CaCdPH (P6₃mc, #186) / PBEsol (remark: without LO-TO splitting) / highest Γ-point phonon frequency: 1333 cm-1
RbLuO2 (P63/mmc) / TASK / electron band mass: 0.60 m_e
rhombohedral Al4C3 (R-3m), -4.5% uniaxial strain along [1-100] / DD-r²SCANH / calculated smallest valence-to-conduction band gap at the same k-point: 2.988 eV
YZnNiSn₂ (I4̄m2, #119) / SevenNet-0 (machine-learned potential) (remark: without LO-TO splitting) / highest Γ-point phonon frequency: 197 cm-1
CaTaGe (P4/nmm) / HISS / density of states within about 0.2 eV of the Fermi energy: 0.369 states/eV per atom
K3OCl (P4/mbm) / HSE06 / calculated band-gap energy: 2.35 eV
Zn5SeTe4 (Imm2) / PBEsol / bulk modulus K: 53 GPa
RuCu₂Al (F4̄3m, #216) / AM05 / density of states within about 0.2 eV of the Fermi energy: 0.387 states/eV per atom / average vF: 4.895 10⁵ m/s
Ba₃CaTa₂O₉ (P3̄m1, #164) / CHGNet 0.3.0 (machine-learned potential) / volume: 15.2 Å3/atom
SrAuAs (P6̄m2, #187) / PET-MAD-S 1.6 (machine-learned potential) / volume: 24.8 Å3/atom
NiAlSb (F4̄3m, #216) / HISS / C44: 59.33 GPa / Poisson's ratio (Hill): 0.317 / vL (polycrystal): 5.317 km s⁻¹ / transverse wave speed cT in a polycrystalline solid: 2.755 km s⁻¹ / elastic Debye temperature θD: 358.5 K
Sc₃InO (Pm3̄m, #221) / r²SCAN+rVV10 / density of states within about 0.2 eV of the Fermi energy: 0.640 states/eV per atom